DFT results

SnPdS4 [No. 12], bromine atom occupying a sulfur lattice site (Br_S) (next to 1 Pd and 2 Sn), 1 in 36 | DFT (LDA) | cell spin magnetic moment: 0.943 Bohr magnetons | largest on-site spin moment: 0.280 Bohr magnetons
Zn2CdMg2Se5 [No. 119], neutral magnesium monovacancy (V_Mg), 30-atom cell | DFT (LDA) | cell spin magnetic moment: 0.003 Bohr magnetons | largest on-site spin moment: 0.082 Bohr magnetons
Ga2Pd4ScMg [No. 166], (10-10)-oriented surface, 5.1 Å film | SevenNet-0 (machine-learned potential) | specific surface energy: 1.10 J m-2
SrAg4In8 [C2/m], neutral In-on-Ag antisite, 26-atom cell, from the pure elements | DFT-PBEsol | ΔE_f: 0.58 eV
Al3InAs3Sb [No. 38] | hybrid DFT (HSE06) | calculated largest E_g near the Fermi energy: 1.267 eV | calculated HOMO-LUMO gap: 1.267 eV
ZrS2I2 [No. 2], neutral iodine monovacancy (V_I) (site 2 of 2), 30-atom cell | evGW0@r2SCAN | calculated HOMO-LUMO gap: 1.272 eV
AlCo4Ti5 [No. 123] | DFT (r2SCAN) (remark: doubtful: it relaxed to a cell whose proportions differ from the given one's by over 8%) | E_f: -0.42 eV per atom
VMnCsCl6 [No. 149], (11-20)-oriented surface, 12.6 Å film | r2SCAN+rVV10 | IP: 6.17 eV
HfTi4Se8Te2 [P-3m1], neutral H interstitial, 45-atom cell, from the pure elements | r2SCAN+D3(BJ) | ΔE_f: 0.44 eV
Ta6BaO16 [No. 38], phosphorus atom occupying an oxygen lattice site (P_O) (site 10 of 10), 3.12% P | DFT (r2SCAN) | cell spin magnetic moment: 1 Bohr magnetons | largest on-site spin moment: 0.550 Bohr magnetons
wurtz-stannite GaCd2AgS4, cobalt atom occupying a gallium lattice site (Co_Ga), 1 in 4 | DFT (r2SCAN) (remark: doubtful) | calculated largest E_g near the Fermi energy: 0.517 eV; vs lab value: undoped GaCd2AgS4 (orthorhombic, Pmn21): optical gap 2.15 eV (300 K)
Sn2Al3RuSc3 [No. 189], hafnium atom occupying a scandium lattice site (Hf_Sc), 1 in 9 | hybrid DFT (HSE06) | DOS near E_F (about ±0.4 eV): 0.207 states/eV per atom